Calculated properties

We ran HSE06 hybrid DFT on RhLaAs in I4₁md, no. 109 and found that its calculated band-gap energy is 0.00 eV.